{"formula": "electron-induced dipolar dissociation of gaseous NiF(OH) into NiF⁺ and OH⁻", "xc": "ωB97M-V//ωB97X-D3(BJ)", "remark": "not checked against measurements", "E_th (thermochemical, 0 K) [eV]": 11.56}
{"formula": "ZrO2 (polar orthorhombic Pca2₁) doped with Sr on 6.25% of the cation sublattice and charge-balanced by vacancies on 3.12% of O sites", "case": "(111) thin film under -2% epitaxial strain, equal biaxial, one Zr30Sr2O62 SQS supercell, single-domain, Cartesian 1 along the longest lattice vector of the polar cell, 3 along +P with fluorite as the zero of polarization", "xc": "DFT-PBEsol", "remark": "not checked against measurements", "elastic constant C44 [GPa]": 69, "elastic constant C55 [GPa]": 65, "elastic constant C66 [GPa]": 83}
{"formula": "non-crystalline HfO2 with 6.7 surface OH groups per square nanometer", "case": "reaction O-H* + Hf(NMe2)4 → O-Hf(NMe2)3* + HNMe2 (Hf(NMe2)4 = tetrakis(dimethylamido)hafnium) at a full inhibitor layer of bis(dimethylamino)dimethylsilane (bound by SiMe2(NMe2)2 + H* → SiC4H12N* + C2H7N; 1.7 per nm²), less one molecule per cell,, 1.19 nm² supercell, gas pressure 10 Pa", "xc": "transition-state theory on optB88-vdW//r2SCAN+rVV10", "remark": "not checked against measurements; one patch of a glass that a learned potential made; other bonds change too; with estimated vibrations", "log10 of the rate constant from the adsorbed state in s⁻¹ at 250 °C": 10.6, "log10(k_rev/s⁻¹) at 250 °C": 12.5, "log10 of the reaction probability at 250 °C": 0.0}
{"formula": "a-In–Ga–Zn–O with cation ratio In:Ga:Zn = 4:2:3", "case": "H atom (neighbours In at 1.86 Å (which has 4 O), In at 2.05 Å (5 O); nearest O at 2.52 and 2.87 Å) at an O vacancy holding one H (charge +1; as H on metal; the missing O was bonded to 3 In; nearest metals In at 2.0 Å, In at 2.2 Å, In at 2.2 Å, Ga at 3.0 Å and Zn at 3.1 Å)", "xc": "LAK on r2SCAN geometries", "remark": "such values missed their lab check, which had only other elements; a learned potential made the glass", "²H quadrupolar coupling constant (C_Q) [MHz]": 0.052, "η (EFG)": 0.39}
{"formula": "O vacancy near the amorphous HfO2/amorphous In3GaZn2O8 interface", "case": "3.4 Å deep in a-HfO2 from interface 1, bonded to 3 Hf, for E_F at the valence band edge of a-In3GaZn2O8 and O2 molecules as the reservoir", "xc": "HISS", "remark": "one site in one model; not converged with the cell's size; not checked against measurements", "defect formation energy E_f for q = +1 [eV]": 2.71}
{"formula": "oxidation of the Si–H bond in the silicon cluster model Si(SiH3)2(OH)–H by aqueous H2O2", "case": "1 M etchant, +3 explicit H2O, multi-step oxidation", "xc": "LC-ωPBE-D3(BJ)/SMD//B3LYP-D4", "remark": "this method missed its lab check; the change with temperature is unreliable", "log10 of the per-bond transition state theory rate in s⁻¹ at 80 °C in 1 M etchant": -11.1}
{"formula": "Mo(110) with 5.4 Cl per nm² on its terrace", "case": "etch step *MoOCl3 + *Cl → MoOCl4(g) (the Mo is an adatom, and takes Cl from the terrace), 1.12 nm² cell", "xc": "rev-vdW-DF2//r2SCAN+rVV10", "remark": "not checked against measurements", "ΔE to the separated products [eV]": 5.63, "E_rxn to the adsorbed product (lowest-energy configuration found) [eV]": 0.26, "product desorption energy, starting from its lowest-energy adsorption mode found [eV]": 5.36}
{"formula": "amorphous InGaZnO4 (a-InGaZnO4)", "case": "Ga atom (neighbours O at 1.81, 1.84, 1.85 and 1.89 Å; nearest metal Ga at 2.92 Å; 4.47 Å from the defect) at an O vacancy (charge +1; the missing O was bonded to 1 Ga and 2 Zn; nearest metals Zn at 1.8 Å, Ga at 1.8 Å, Zn at 2.3 Å, Zn at 2.6 Å and Zn at 3.2 Å)", "xc": "DFT (r2SCAN)", "remark": "not checked against measurements; a learned potential made the glass; it may ionize in a larger cell; this method's Ga and In couplings were 30 to 70% too small in two measured radicals; the isotropic part lacks core polarization; this form is never the stable one in HSE06", "Ga-69 isotropic HFCC [MHz]": 100, "principal value of A(⁶⁹Ga) with the smallest magnitude [MHz]": 96.0, "gallium-69 principal hyperfine parameter A of intermediate magnitude [MHz]": 97.0, "largest-magnitude principal component of the gallium-69 hyperfine interaction [MHz]": 106}
{"formula": "gaseous Hf(OMe)⁺", "case": "singlet, cation of: methoxohafnium", "xc": "ωB97X-D3(BJ)", "internuclear separation R(Hf–O) [Å]": 1.794}
{"formula": "tausonite (strontium titanate)", "case": "W-for-Sr substitution", "xc": "r2SCAN with HSE06 band edges", "remark": "a further charge may be stable", "highest stable charge state [e]": 4, "lowest stable defect charge state [e]": 1}
{"formula": "Si(111), with one CH3 on each top Si atom", "case": "recoil ejection of H from the surface, outermost H coordinated to 1 C of the surface, one run after a 5.272 eV kick straight out along the normal, lateral cell area 1.15 nm², 0 K", "xc": "r2SCAN molecular dynamics", "restoring force on H at 1.75 fs [eV/Å]": 3.44, "restoring force on H at 3.84 fs [eV/Å]": 3.77, "restoring force on H at 6.77 fs [eV/Å]": 2.05, "restoring force on H at 13.08 fs [eV/Å]": 0.67, "restoring force on H at 27.53 fs [eV/Å]": -0.06}
{"formula": "bare Co(0001)", "case": "inhibitor layer of (dimethylamino)trimethylsilane (bound by SiMe3(NMe2) → SiC5H14N* + ½ H2), 1.47 nm² cell", "xc": "rev-vdW-DF2//r2SCAN+rVV10", "remark": "r2SCAN+rVV10 missed its lab check on layers' densities and losses", "reaction energy per added molecule from 0 to 0.7 per nm² [eV]": -0.63, "reaction energy per added molecule from 0.7 to 1.4 per nm² [eV]": -0.45, "reaction energy per added molecule from 1.4 to 2 per nm² [eV]": -0.36, "reaction energy per added molecule from 2 to 2.7 per nm² [eV]": 0.55}
{"formula": "gaseous SiClBrI2", "case": "name: bromochlorodiiodosilane", "xc": "binary-encounter-Bethe (BEB) theory on Hartree-Fock orbitals with an ωB97M-V threshold", "remark": "not checked against measurements", "maximum total electron-impact ionization cross section [Å²]": 19.2, "energy of the electron-impact ionisation cross-section maximum [eV]": 60}
{"formula": "the gas-phase dissociative electron attachment e⁻ + MoO2(NMe2)2 → MoO2(NMe2) + NMe2⁻", "xc": "r2SCAN-D4//ωB97X-D3(BJ)", "remark": "not checked against measurements", "E_th (thermochemical, 0 K) [eV]": 2.87}
{"formula": "SnCl3(OAc) → SnCl3 + OAc (gas phase)", "xc": "ωB97M-V//ωB97X-D3(BJ)", "remark": "not checked against measurements", "bond dissociation energy (BDE) at 0 K [eV]": 3.68}
{"formula": "NH2-adsorbed α-cristobalite SiO2 (101) surface, 4.9 single silanol groups/nm²", "case": "undissociated, 0.61 molecules/nm²", "xc": "ωB97M-V//r2SCAN+rVV10", "remark": "the same calculation in r2SCAN+rVV10 missed its lab check", "E_ad (negative values indicate attraction to the surface) [eV]": -0.53}
{"formula": "gas-phase reaction InCpCl2 → InCl2 + Cp", "xc": "PBE0-D3(BJ)", "remark": "not checked against measurements", "enthalpy of bond dissociation at 298 K [kJ/mol]": 210.0, "reaction entropy ΔS_r (298 K, 1 bar) [J/(mol K)]": 187}
{"formula": "gaseous B(vinyl)3⁻", "case": "doublet, anion of: trivinylborane", "xc": "ωB97X-D3(BJ)", "B–C distance (center to ligand) [Å]": 1.556, "∠C–B–C [deg]": 120}
{"formula": "bare (0001) surface of α-Al2O3", "case": "C atom (bonded to 3 H and C; C-C 1.48 Å) of intact adsorbed acetone, adsorption density 0.73 nm⁻²", "xc": "PBEsol ΔSCF on r2SCAN+rVV10 geometries", "C 1s XPS binding energy referred to the vacuum level of the surface before adsorption and calibrated to a single measured peak [eV]": 290.83}
{"formula": "HfO2 (polar orthorhombic Pca2₁) doped with Mg on 3.12% of the cation sublattice and charge-balanced by vacancies on 1.56% of O sites", "case": "on a (001) polar-phase template at +3% epitaxial strain, in its own energetically favored orientation, one Hf31MgO63 quasirandom configuration", "xc": "HSE06 on r2SCAN+rVV10 geometries", "remark": "not checked against measurements", "ΔE vs. polar Pca21 film [meV per formula unit]": -21.8}
{"formula": "adsorbate-free cubic-phase TaN(100) with structural distortion", "case": "surface Ta atom (bonded to 5 N and H, and to C of the adsorbate; 0.7 Å below the adsorbate-free surface's top heavy atom) beside intact adsorbed SiMe3(NHSiMe3), adsorption density 0.65 nm⁻²", "xc": "RPBE ΔSCF on r2SCAN+rVV10 geometries", "remark": "its lab check passed, but had no case like this; the thin slab distorts; the surface is metastable, as it has a lower form; the slab is probably too thin, so it may be 0.4 eV off; its calibration, in a metal, may not carry over; at best metastable, as a reacted form is lower", "Ta 4f7/2 core-level binding energy (CLBE, Fermi-level reference, aligned to one measured peak) [eV]": 23.73}
{"formula": "Pca2_1 HfO2:(Al,Ge) with 12.5% Al and 6.25% Ge on the cation sublattice and 3.12% charge-compensating V_O on the O sublattice", "case": "zero external stress, single Hf26Al4Ge2O62 SQS cell, lowest-lying free (unconstrained) switching path found, 32-f.u. cell", "xc": "DFT (LDA)", "remark": "not checked against measurements; the polar phase is strongly distorted", "polarisation switching barrier [meV per formula unit]": 25.4}
{"formula": "one Ar atom on free-standing graphene with a six-atom hole (one ring)", "xc": "rev-vdW-DF2 on r2SCAN+rVV10 geometries", "remark": "r2SCAN+rVV10 missed its lab check on the few such cases measured; partly strain, at r2SCAN+rVV10's lattice constant", "potential energy at the permeation saddle point relative to infinite gas–sheet separation [eV]": 0.47, "permeation barrier from the physisorbed state [eV]": 0.57}
{"formula": "the gas-phase reaction IrI2 → IrI + I", "xc": "a collision-limit estimate on r2SCAN-D4//PBE0-D3(BJ)", "remark": "not checked against measurements; spin-orbit coupling is treated only roughly", "upper-limit estimate of log10(k_∞ / s⁻¹) at T = 200 °C": -16.5, "upper-limit estimate of log10(k_∞ / s⁻¹) at T = 300 °C": -10.7, "upper-limit estimate of log10(k_∞ / s⁻¹) at T = 400 °C": -6.6}